First-principles data

| Formula | Symmetry | Case | Functional | Remark | Formation energy [eV] |
|---|---|---|---|---|---|
| PtS₂ (platinum disulphide) | - | neutral point defect V(S) in a sheet, S-rich environment, 36 atoms per supercell | mBEEF | doubtful: it includes the strain energy of another functional's geometry | 2.01 |
| ordered Ge₀.₉₃₇₅Si₀.₀₆₂₅ | Fmm2 | neutral point defect V(Ge) (site 3 of 5), Ge-rich environment, 32 atoms per supercell | hybrid DFT (HSE06) | doubtful: it includes the strain energy of another functional's geometry | 3.38 |